Compound  Space group  System  Method  Remark  Result
Y-doped wurtzite AlN with Y on 41.7% of cation sites  -  zero external stress, random alloy modelled by one Al$_{28}$Y$_{20}$N$_{48}$ SQS  HSE06  the same calculation in r2SCAN+rVV10 missed its lab check  ε$_{xx}$^∞ (x ⊥ c) 5.06; ion-clamped dielectric constant parallel to c 5.15
wurtzite GaN  P63mc  P on N's site next to interstitial F, charge 0, spin 1/2, about Cs symmetry, nucleus: F with 1 P at 2.07 Å, 3 Ga at 2.08 to 2.11 Å and 2 N at 2.36 Å, part of the defect, 2.07 Å from the atom with the most spin  PBEsol on HSE06 geometries  this charge is never the stable one; in a test radical the isotropic part was over 25% off the all-electron value  Fermi contact hyperfine constant for ¹⁹F 417 MHz; axial component b of the fluorine-19 hyperfine interaction (A∥ = a$_{iso}$ + 2b) 239 MHz
adsorbate-free (111) surface of CoSi$_{2}$ with Si/Co/Si as its top three atomic layers  -  F atom (bonded to C; one of 3 alike) of intact adsorbed CF3, adsorbed at a surface density of 0.91 × 10¹⁴ per cm²  r2SCAN on r2SCAN+rVV10 geometries  at best metastable, as a reacted form is lower  atoms-in-molecules (AIM) charge on F in the ground state -0.68 e; Bader charge of F with the core hole (hole charge included) 0.04 e; increase in the adsorbate's Bader electron population with the core hole (an overestimate of the charge transfer) 0.32
adsorbed layer of C atoms on Ni(111)  -  surface cell area 0.85 nm²  RPBE//rev-vdW-DF2  not checked against measurements  adsorbate formation energy averaged over the layer, 1.2 nm⁻², with chemical potentials set by CH$_{4}$(g) and H$_{2}$(g) 2.03 eV; adsorbate formation energy averaged over the layer, 4.7 nm⁻², with chemical potentials set by CH$_{4}$(g) and H$_{2}$(g) 2.03 eV
Ga$_{2}$InAu$_{2}$  P6$_{3}$/mmc, no. 194  crystal structure from r2SCAN  r2SCAN + SOC + Boltzmann transport with a constant mean free path  the same calculation in r2SCAN missed its lab check  apparent carrier concentration from the magnitude of the mean Hall coefficient at 295 K 15.0 ×10²² cm⁻³; ratio of Hall mobility to mean free path (in nm) at 295 K 0.324 cm²/Vs
thermal atomic layer deposition of RhSi from RhF$_{6}$, SiHCl$_{3}$ and H$_{2}$, in that order, on the silicon-terminated RhSi(011) surface (MnP structure, b < a < c)  -  doses: 10 Pa for 2 s then 100 Pa for 10 s then 100 Pa for 10 s, with 5 s purges  a mean-field microkinetic model on optB88-vdW//rev-vdW-DF2 (worse than guessing on published processes)  this model missed its lab check; saturation is unsure, as dense layers rebuild the surface; self-limited growth, off the film's composition; not yet steady  net number of Rh atoms deposited per unit area per cycle at 100 °C 0.23 atoms/nm²; net number of Si atoms deposited per unit area per cycle at 100 °C 0.00 atoms/nm²
elementary step CH$_{2}$CH* + O* → C$_{2}$H$_{2}$* + OH* on W(110)  -  -  rev-vdW-DF2  not checked against measurements  reaction energy for separately adsorbed reactants and products -0.02 eV
corundum (Al$_{2}$O$_{3}$)  -  zirconium incorporated on the aluminum sublattice  r2SCAN with HSE06 band edges  such peaks were too low in GaN; this method missed its lab check on levels  emission peak energy for radiative hole capture in charge state 0 5.09 eV
reaction CF₃OCHF₂(g) + e⁻ → CF₃O(g) + CHF₂⁺(g) + 2e⁻  -  parent molecule: difluoromethyl trifluoromethyl ether  CCSD(T)//ωB97X-D3(BJ)  -  0 K thermochemical threshold energy 13.22 eV
amorphous In-Ga-Zn-O (In:Ga:Zn = 1:3:6)  -  O atom (neighbours Ga at 1.82 Å (which has 4 O), Zn at 1.95 Å (4 O), Zn at 1.99 Å (4 O); 2.77 Å from the defect) at an O vacancy (charge +2; the missing O was bonded to 1 In, 2 Ga and 1 Zn; nearest metals Zn at 2.3 Å, In at 2.6 Å, Ga at 2.8 Å, Ga at 2.9 Å and Ga at 3.1 Å), broadening width 1 eV, energies corrected to reproduce the experimental peak in ZnO  r2SCAN with a full core hole  not checked against measurements; a learned potential made the glass  O K-edge XAS peak cross-section (1st of 2 peaks) 1.13 Mb; O K-edge XAS peak cross-section (peak 2 of 2) 0.40 Mb
aqueous-phase Ge–H bond breaking by the HF$_{2}$⁻ ion in GeH$_{2}$(GeH$_{3}$)-H (a molecular model of germanium)  -  1 M etchant, +3 explicit H2O, direct reaction, no adduct formed  r2SCAN-D4/SMD//B3LYP-D4  this method missed its lab check; ωB97M-V's barriers for Ge and SiGe are far above those from measured etch rates  free energy of activation ΔG$_{act}$ (25 °C, max. rise from reactants or any prior minimum) 119.8 kJ mol⁻¹; per-bond log10 TST rate (rate in s⁻¹) for 1 M etchant at T = 25 °C -8.2
the reaction Mo(cyclo[CCHCHCHCH])* → Mo* + cyclo[CCHCHCHCH]* on Mo(110)  -  -  r2SCAN+rVV10//rev-vdW-DF2  the same calculation in rev-vdW-DF2 missed its lab check; the saddle has no imaginary mode on a rigid slab  energy barrier for the surface reaction from the adsorbed initial state 0.12 eV